Formula  Symmetry  System  Functional  Remark  Result
RbI₅  Cc, No. 9  NSP calculation  r2SCAN+rVV10  -  ΔH_f -0.6 eV per atom
Rh/Ir/Ru(0001) under −0.2% strain at 190 °C  -  -  Ours   (PBE)  -  center of the d band -1.94 eV; lowest ΔE for place exchange with the second layer 0.09 eV; E_ad of CO -1.97 eV; ν(C–O) of atop CO 2035 cm-1
CuAl5Se8  F-43m  -  r2SCAN+rVV10  -  crystal density 4.75 g/cm3; ΔE vs. competing phases 13 meV/atom; cohesion energy 4.09 eV per atom
Tl2PtF6  P-3m1  -  r2SCAN  -  crystal density 8.13 g/cm3; ΔE vs. competing phases -73 meV/atom; cohesion energy 3.54 eV per atom
Y₂GaTaO₇  Imma, No. 74  -  r2SCAN+rVV10  -  ΔH_f -3.3 eV per atom
CaGe  Pnma, No. 62  -  r2SCAN  -  crystal density 3.80 g/cm3; ΔE vs. competing phases 16 meV/atom; cohesion energy 3.72 eV per atom; N(E_F) 0.31 per eV per atom
Si: the Si(001) surface with 4 O and 1 H added, structure 8cf40d  -  -  r2SCAN  -  energy difference ΔE with respect to the starting configuration -0.19 eV
NiBe₂  I4/mmm, No. 139  -  PBE  -  ΔH_f -0.3 eV per atom
Ra₅Sc₄O₁₁  Cc, No. 9  compare: mixture  LDA  -  volume in the local-density approximation 16.90 Å³/atom; E_form calculated within the LDA -3.295 eV per atom
ZrTiC  F4̄3m, No. 216  He in an interstitial position  r2SCAN  -  binding energy of an extra helium atom to the host lattice -1.75 eV; ΔV on adding one He atom 2.7 Å3; net cell magnetic moment change ΔM for one added He atom 0.00 μB
Zr₂BCl₂  R3̄m, No. 166  -  rev-vdW-DF2  -  V/N 19 Å³/atom
La₄Sn  I4/m, No. 87  -  r2SCAN+rVV10  -  crystal density 6.93 g/cm3; ΔE vs. competing phases 56 meV/atom; cohesion energy 4.49 eV per atom; N(E_F) 1.23 per eV per atom
HfSeS  P2/m, No. 10  (001) slab  r2SCAN+rVV10  -  surface formation energy 0.4 J/m²
Br/Si₃/H stack (strain +1%, 1.65e13 holes/cm²)  -  -  VASP (PBE, rigid bands)  -  band gap change due to the Stark effect 36 meV
GeO2, doped with 10^15.1 cm⁻³ Ga, grown at 950 °C with anion share 0.9 and 10^0 bar of hydrogen, annealed at 950 °C  -  -  Ours   (r2SCAN)  hydrogen from H2 or its compound with the anion, whichever gives it the lower chemical potential  E_F at 300 K 0.269 eV; acceptor energy level 0.112 eV; dopant supersaturation -2.04 eV
KLa₂AgS₄  R3m, No. 160  -  r2SCAN  -  ΔH_f -1.9 eV per atom
Cl|Si2Ge1|CN at +0.5% strain with 8×10¹² holes per cm²  -  -  Ours   (LDA, rigid bands)  -  band gap change due to the Stark effect -85 meV
fluorite-type RhH₂  -  (331) slab  r2SCAN+rVV10  -  surface formation energy 1.3 J/m²
Na₇O₂Cl₃  I4/mmm, No. 139  -  r2SCAN  -  stabilisation energy of the self-trapped hole relative to the delocalised hole 0.96 eV; energy of the self-trapped hole level above the valence band maximum 2.19 eV
SrCdZnF₆  Cmc2₁, No. 36  -  r2SCAN  -  V/N 14 Å³/atom
20 um 3C-C with 5E15/cm3 doping  -  -  PBE electron-phonon scattering with PBE bands corrected to HSE06, in an energy-diffusion equation  -  electron drift velocity at the breakdown field 1.77 10⁷ cm/s
ordered Rb₀.₅K₀.₅I  Fm3̄m, No. 225  -  r2SCAN+rVV10  -  ΔH_f -1.7 eV per atom
Th₂Ni  I4/mcm, No. 140  (101) slab, NSP calculation  PBE  -  work function φ 3.1 eV
Mg center in GaN  -  -  VASP (PBE+U)  -  hole capture barrier height 0.00304 eV; common logarithm of the hole capture coefficient C_h -4.39 cm³/s